Simulation summary

Crystal  Symmetry  Method  Atomic volume [Å³/atom]
Co18Ni14IrCu7  #160  DFT (r2SCAN)  11